DFT results

SiSe [Cmc21] was studied in DFT-HSE06, where its calculated E_g equals 1.02 eV.